First-principles data

Q: What does r2SCAN+SOC give for a neutral Ir vacancy in CaYIr2Ga [C2, #5] (35-atom cell)?
A: The DOS within ~0.4 eV of E_F is 0.502 states/eV per atom.

Task: estimate the PBEsol result for NbW5Mo2 [C2/m, #12].
Answer: DOS within ~0.4 eV of E_F 0.481 states/eV per atom

Q: What does PBEsol give for a substitutional Li impurity at the Zn site in NbPd5Zn [P4/mmm, #123] (1 in 4)?
A: The DOS within ~0.4 eV of E_F is 0.396 states/eV per atom.

Task: estimate the MS-B86bl result for Ge substituting for Mn in Heusler MnCo2Si [Fm-3m] (1 in 8).
Answer: DOS within ~0.4 eV of E_F 0.290 states/eV per atom, spin polarization near E_F 94.39 %, M_tot per cell 37 μ_B and maximum local spin moment 3.122 μ_B

Task: estimate the PBEsol result for a substitutional Nb impurity at the Mo site in MAX-phase Mo2GaC (1 in 16).
Answer: DOS within ~0.4 eV of E_F 0.578 states/eV per atom

Q: What does r2SCAN give for a substitutional Sr impurity at the Y site (site 3 of 3) in MgY3Ag4 [P4/mmm, #123] (1 in 12)?
A: The DOS within ~0.4 eV of E_F is 0.684 states/eV per atom.

Q: What does SOGGA give for C substituting for N (site 2 of 8) in Hf2ZrTi5N8 [R3m] (4.17% C)?
A: The DOS within ~0.4 eV of E_F is 0.376 states/eV per atom.

Q: What does r2SCAN give for a neutral Al-on-Cr antisite in CrFe2Al [P4/mmm] (32-atom cell) (remark: doubtful: the cells may be in different spin or electronic states, so their differences needn't come from the stated change)?
A: The DOS within ~0.4 eV of E_F is 0.638 states/eV per atom, the spin polarization near E_F is 51.75 %, the M_tot per cell is 6.041 μ_B and the maximum local spin moment is 0.982 μ_B.

Q: What does r2SCAN give for a substitutional Ga impurity at the Si site (9-fold site) in PdNi2Si4 [R-3m, #166] (1 in 16)?
A: The DOS within ~0.4 eV of E_F is 0.267 states/eV per atom.

Task: estimate the r2SCAN result for Ni substituting for Pt (site 1 of 3) in V2RhPt5 [Pbam] (1 in 20) (remark: doubtful).
Answer: DOS within ~0.4 eV of E_F 0.904 states/eV per atom, spin polarization near E_F 59.61 %, M_tot per cell 7.062 μ_B and maximum local spin moment 1.664 μ_B

Q: What does PBEsol+SOC give for Ta4C5 [I4/m]?
A: The DOS within ~0.4 eV of E_F is 0.365 states/eV per atom.

Task: estimate the M06-SX result for Y3NiAl3Ge2 [P31m, #157].
Answer: DOS within ~0.4 eV of E_F 0.297 states/eV per atom

Q: What does PBEsol give for a substitutional Hg impurity at the Au site (site 3 of 4) in Au9CuIn2 [P4/mmm, #123] (1 in 18)?
A: The DOS within ~0.4 eV of E_F is 0.323 states/eV per atom.

Task: estimate the AM05 result for Li3AgGa2Al3 [P-62m, #189].
Answer: DOS within ~0.4 eV of E_F 0.286 states/eV per atom

Task: estimate the r2SCAN+rVV10 result for a neutral Ir vacancy in Hf2Cr3Ir [P63/mmc] (36-atom cell).
Answer: DOS within ~0.4 eV of E_F 0.927 states/eV per atom

Task: estimate the BLYP result for a neutral Nb-on-Ta antisite defect in TaNbSn [I4mm, #107] (27-atom cell).
Answer: DOS within ~0.4 eV of E_F 0.530 states/eV per atom